The band of the Si-H stretch of SiH bonded to three Si (2 modes per cell) at the reacting site after the step Si-H* + CoCp2 → Si-C5H5* + CoH(C5H5) on Si(100)-(2×1), with one H on each dimer atom (1.2 nm² cell) was studied in rev-vdW-DF2 (remark: the product may have lower forms), where its average length of the stretching bonds equals 1.500 Å.